DFT results

According to r2SCAN+rVV10, polar orthorhombic (Pca21) HfO2 with Mg on 6.25% of the cation sites and compensating vacancies on 3.12% of the O sites ((001) film at -2% biaxial strain, one quasi-random Hf30Mg2O62 cell, single domain, axis 1 the long one and 3 along the polarization as counted from fluorite) (remark: not checked against measurements) has a piezoelectric stress constant e33 of -0.12 C/m2, a piezoelectric stress constant e31 of 0.28 C/m2, a piezoelectric stress constant e32 of -1.19 C/m2, a piezoelectric stress constant e15 of 0.32 C/m2 and a piezoelectric stress constant e24 of 1.00 C/m2.

According to r2SCAN ΔSCF, an interstitial Be atom adjacent to a B substitutional on Ga (Be_i–B_Ga) in gallium nitride (GaN) (charge +2, atom: Be with 4 N at 1.64 to 1.86 Å, 1 B at 1.89 Å and 3 Ga at 2.30 to 2.46 Å, part of the defect) (remark: such values missed their lab check, which had only other elements) has a ΔEB(Be 1s) relative to Be_Ga (q = -1) of 2.33 eV.

According to r2SCAN meta-GGA, O-vacancy defect near the interface between SiO2 and GaN(1-100) (5.4 Å deep in the a-SiO2 layer measured from interface 1, bonded to 2 Si) (remark: one site in one model; one charge is only metastable; the same calculation in HSE06 missed its lab check) has a (+1/0) charge transition level above the VBM of GaN of -0.32 eV.

According to HSE06 hybrid DFT, a Mn substitutional on B (Mn_B) in cubic boron arsenide (global-minimum configuration found for each charge state) (remark: not checked against measurements) has a change in defect formation energy at -1.5% volumetric strain under hydrostatic deformation, charge state 0 of 234 meV, a change in defect formation energy at +1.5% volumetric strain under hydrostatic deformation, charge state 0 of -229 meV, a ΔEf at -2% biaxial strain in the (001) plane, lowest-energy defect orientation, q = 0 of 347 meV, a ΔEf at +2% biaxial strain in the (001) plane, lowest-energy defect orientation, q = 0 of -654 meV, a formation enthalpy change of the defect in charge state 0 with uniaxial loading along [110] to -1% strain, preferred orientation of 35 meV and a formation enthalpy change of the defect in charge state 0 with uniaxial loading along [110] to +1% strain, preferred orientation of -168 meV.